First-principles data

Q: What does r2SCAN meta-GGA give for the (100) orthorhombic Ni₂GaGe₂ surface (Pmmn) (6.0 Å thick layer)?
A: The surface energy is 0.94 J/m².

Q: What does MS-B86bl give for the (001) tetragonal LaPd₄Ge₂ surface (P4₂/mnm) (9.8 Å thick layer) (remark: doubtful: it includes the strain energy of another functional's geometry)?
A: The surface energy is 1.40 J/m².

Q: What does r2SCAN meta-GGA give for the (10-11) hexagonal Mg₄Zn₃ surface (P6₃/m) (7.7 Å thick layer)?
A: The surface energy is 0.84 J/m².

Q: What does SCAN+rVV10 give for the (100) orthorhombic Rb₂AgNbSe₄ surface (Fddd) (7.5 Å thick layer) (remark: doubtful: it includes the strain energy of another functional's geometry)?
A: The surface energy is 1.00 J/m².

Q: What does r2SCAN meta-GGA give for the (11-20) trigonal GaAl₃As₃Sb surface (P3m1) (10.2 Å thick layer)?
A: The surface energy is 0.61 J/m².

Q: What does SevenNet-0 (machine-learned potential) give for the (110) tetragonal FeBiO₄ surface (I4₁md) (4.8 Å thick layer)?
A: The surface energy is 0.67 J/m².

Q: What does HSE06 hybrid DFT give for the (100) triclinic Mo₂RuTe₄ surface (P-1) (13.8 Å thick layer) (remark: doubtful: it includes the strain energy of another functional's geometry)?
A: The surface energy is 0.21 J/m².

Task: estimate the PET-OMat-S (machine-learned potential) result for the (010) high-pressure orthorhombic iron tetraphosphide surface (10.1 Å thick layer).
Answer: surface energy 1.70 J/m²

Q: What does r2SCAN meta-GGA give for the (110) surface of Ru (Fm-3m) (4.0 Å film)?
A: The surface energy is 2.96 J/m².

Q: What does HSE06 hybrid DFT give for the (100) orthorhombic HfRuSi surface (Pnma) (9.5 Å thick layer) (remark: doubtful: it includes the strain energy of another functional's geometry)?
A: The surface energy is 2.92 J/m².

Q: What does r²SCAN+rVV10 give for the (11-20) rhombohedral Cd₂Zn₃STe₄ surface (R3m) (8.6 Å thick layer)?
A: The surface energy is 0.29 J/m².

Q: What does DFT (PBEsol) give for the (10-10) surface of Mg6Pt2Ag (P-3m1) (11.9 Å film)?
A: The surface energy is 1.15 J/m².

Q: What does r2SCAN meta-GGA give for the (100) tetragonal ZrInAl₂ surface (I-4m2) (8.0 Å thick layer)?
A: The surface energy is 1.58 J/m².

Task: estimate the r2SCAN meta-GGA result for the (001) orthorhombic NbCo surface (Pnma) (5.0 Å thick layer).
Answer: surface energy 2.49 J/m²

Q: What does r2SCAN meta-GGA give for the (11-20) hexagonal TiPo surface (P6₃/mmc) (9.3 Å thick layer)?
A: The surface energy is 0.59 J/m².

Q: What does DFT (PBEsol) give for the (001) monoclinic V₂NiSi₂ surface (C2/m) (15.2 Å thick layer)?
A: The surface energy is 2.74 J/m².

Task: estimate the rVV10 result for the (001) tetragonal UAsS surface (P4/nmm) (7.9 Å thick layer).
Answer: surface energy 0.81 J/m²

Task: estimate the r2SCAN meta-GGA result for the (11-20) trigonal YScAu₂Ga₂ surface (P-3m1) (4.4 Å thick layer).
Answer: surface energy 1.41 J/m²

Q: What does r²SCAN+rVV10 give for the (010) orthorhombic V₃C surface (Pnma) (13.1 Å thick layer)?
A: The surface energy is 3.56 J/m².

Task: estimate the DFT-LDA result for the (110) NaCl-type tin arsenide surface (4.0 Å thick layer) (remark: doubtful: it includes the strain energy of another functional's geometry).
Answer: surface energy 0.63 J/m²

Q: What does r2SCAN meta-GGA give for the (11-20) trigonal CdZn₃Se₂Te₂ surface (P3m1) (10.5 Å thick layer)?
A: The surface energy is 0.18 J/m².

Task: estimate the HSEsol result for the (110) orthorhombic Ti₃GeC surface (Cmcm) (6.0 Å thick layer) (remark: doubtful: it includes the strain energy of another functional's geometry).
Answer: surface energy 2.79 J/m²

Task: estimate the HSE06 hybrid DFT result for the (110) surface of K2LiGaAs2 (Cmce) (9.6 Å film).
Answer: surface energy 0.41 J/m²

Q: What does r2SCAN meta-GGA give for the (10-10) face of trigonal In₂S (indium(I) sulfide) (P31m) (11.4 Å thick layer)?
A: The surface energy is 0.25 J/m².

Q: What does PET-OMat-S (machine-learned potential) give for the (110) cubic SrAuBi surface (F-43m) (12.5 Å thick layer)?
A: The surface energy is 0.48 J/m².

Q: What does DFT (PBEsol) give for the (010) orthorhombic Ag₅Cu surface (Amm2) (8.4 Å thick layer)?
A: The surface energy is 1.18 J/m².

Task: estimate the optB88-vdW result for the (101) tetragonal ordered LaGa₀.₈Al₀.₂ surface (P4/mmm) (14.6 Å thick layer) (remark: doubtful: it includes the strain energy of another functional's geometry).
Answer: surface energy 1.19 J/m²

Q: What does r²SCAN+D3(BJ) give for the (110) orthorhombic YTaN₂O surface (Pmc2₁) (12.5 Å thick layer)?
A: The surface energy is 1.78 J/m².

Task: estimate the PET-MAD-S 1.6 (machine-learned potential) result for the (100) surface of ScGa (Cmcm) (11.9 Å film).
Answer: surface energy 1.66 J/m²

Q: What does HSE06 hybrid DFT give for the (100) tetragonal CaMgSi₂P₄ surface (I-4) (6.3 Å thick layer) (remark: doubtful: it includes the strain energy of another functional's geometry)?
A: The surface energy is 0.86 J/m².

Task: estimate the SevenNet-0 (machine-learned potential) result for the (110) tetragonal Ti₅Fe₄Rh surface (P4/mmm) (6.2 Å thick layer).
Answer: surface energy 1.91 J/m²

Q: What does PET-OMAD-S (machine-learned potential) give for the (11-20) rhombohedral BaRhCu₂ surface (R-3m) (6.4 Å thick layer)?
A: The surface energy is 1.13 J/m².